DFT results

Formula  Case  Method  Remark  Result
c-silicon  substitutional Al adjacent to substitutional Ga (Al_Si–Ga_Si), charge -1, spin 1/2, about C3v symmetry, nucleus: Si with 4 Si at 2.35 to 2.36 Å, 3.71 Å from the atom with the most spin, mean of 3 alike  HSE  -  Voronoi spin population of the atom 0.031 electrons; site-projected net spin of s character (PAW sphere) 0.002 electrons; integrated p spin density inside the atomic PAW sphere 0.011 electrons; d-projected spin magnetization within the atom's PAW sphere 0.001 electrons
vacancy-compensated Gd-doped Pca2₁ HfO₂, Gd on 12.5% of cation sites and vacancies on 3.12% of O sites  zero stress, single Hf₂₈Gd₄O₆₂ SQS, single domain, axis 1 ∥ long axis, axis 3 ∥ P (fluorite reference)  r2SCAN+rVV10  not checked against measurements  d33 -1.4 pm/V; d31 2.1 pm/V; d32 -3.2 pm/V; d15 4.5 pm/V; d24 8.2 pm/V; film piezoelectric modulus d33,f under substrate clamping, along c -1.89 pm/V
low-cristobalite SiO₂ (101) facet terminated by single silanols at 4.9/nm²  O atom (bonded to C and Al) of intact adsorbed Al(OMe)3, areal coverage of 0.61 per square nanometer  r2SCAN on r2SCAN+rVV10 geometries  -  O Bader charge (ground state) -1.39 e; Bader charge of O with the core hole (hole charge included) -0.75 e; change in adsorbate Bader electron population from the ground state to the core-hole state (overestimates electron transfer) 0.07
electron-impact fragmentation of SiCl₂I gas into the cation SiClI⁺ and the atomic anion Cl⁻  -  PBE0-D3(BJ)//ωB97X-D3(BJ)  not checked against measurements  thermodynamic energy threshold E_thr at 0 K 8.49 eV